Task: estimate the DFT (PBEsol) result for ThNaKCl6 (#8).
Answer: average Th-site bond length (6 nearest neighbors) 2.672 Å